Calculated properties

crystal & case & functional & remark & bond dissociation energy (BDE) at 0 K [eV] \\
\hline
loss of the hmds ligand from gas-phase AsH₂(hmds) to give AsH₂ & hmds: bis(trimethylsilyl)amido & r²SCAN-D4//ωB97X-D3(BJ) & not checked against measurements & 2.64 \\
reaction MoF₅(NiPr₂)(g) → MoF₄(NiPr₂)(g) + F(g) & - & r²SCAN-D4//ωB97X-D3(BJ) & not checked against measurements & 3.76 \\
gas-phase dissociation S(OEt)2 → S(OEt) + OEt & - & r²SCAN-D4//ωB97X-D3(BJ) & not checked against measurements; a structure keeps a stray imaginary mode & 2.47 \\
gas-phase dissociation ScH(NEtMe)2 → Sc(NEtMe)2 + H & - & ωB97M-V//ωB97X-D3(BJ) & not checked against measurements & 3.24 \\
reaction VCl₃(NiPr₂)(g) → VCl₂(NiPr₂)(g) + Cl(g) & - & PBE0-D3(BJ)//ωB97X-D3(BJ) & not checked against measurements & 3.28 \\
gas-phase dissociation Co(EtCp)(OH) → Co(OH) + EtCp & - & B2GP-PLYP-D3(BJ)//ωB97X-D3(BJ) & not checked against measurements & 3.66 \\
gas-phase dissociation ZrCl3(OEt) → ZrCl3 + OEt & - & CCSD(T)//ωB97X-D3(BJ) & not checked against measurements; a structure keeps a stray imaginary mode & 5.14 \\
the gas-phase dissociation ScCl2(NMe2) → ScCl2 + NMe2 & - & r²SCAN-D4//ωB97X-D3(BJ) & not checked against measurements & 3.82 \\
gas-phase dissociation NbO(OH)(OiPr)2 → NbO(OH)(OiPr) + OiPr & - & B2GP-PLYP-D3(BJ)//ωB97X-D3(BJ) & not checked against measurements & 4.87 \\
the gas-phase dissociation SbCl2(NEtMe) → SbCl2 + NEtMe & - & CCSD(T)//ωB97X-D3(BJ) & not checked against measurements & 2.47 \\
gas-phase dissociation ScH(iPr)2 → ScH(iPr) + iPr & - & B2GP-PLYP-D3(BJ)//ωB97X-D3(BJ) & not checked against measurements & 2.70 \\
reaction Cr(CO)₅(OH₂)(g) → Cr(CO)₄(OH₂)(g) + CO(g) & - & PBE0-D3(BJ)//ωB97X-D3(BJ) & not checked against measurements & 1.50 \\